DFT results

crystal	symmetry	case	method	remark	net unpaired spin inside the atomic Voronoi polyhedron [electrons]
diamond cubic silicon	No. 227	interstitial hydrogen atom paired with an interstitial oxygen atom, charge 0, spin 1/2, about Cs symmetry, nucleus: Si with 4 Si at 2.34 to 2.36 Å, 5.67 Å from the atom with the most spin	r2SCAN on HSE06 geometries	this charge is never the stable one; probably depends on the cell's size	0.007